gaseous SbH2(SiMe3), name: dihydrido(trimethylsilyl)antimony by ωB97M-V//ωB97X-D3(BJ) (remark: the ion is at best metastable) -> Sb(5p) character of the attached electron's orbital at the anion's equilibrium geometry 43 %, H(1s) character of the attached electron's orbital at the anion's equilibrium geometry 38 %, Sb(5s) character of the attached electron's orbital at the anion's equilibrium geometry 5 %, residual weight of the relaxed anion's extra-electron orbital after projecting out the occupied free-atom shells 9 %, r_rms of the extra electron's orbital in the relaxed anion 2.3 Å